Computed values

* Co-site Cl at the Σ11 symmetric tilt grain boundary with (113) boundary plane and [1-10] tilt axis in fluorite CoSi2, solute concentration at the boundary of 1 atom/0.94 nm²: r2SCAN (remark: not checked against measurements; the solute relaxes over 1 Å off that site) segregation energy from a substitutional site in bulk CoSi2 (negative if bound) (most stable site) -0.76 eV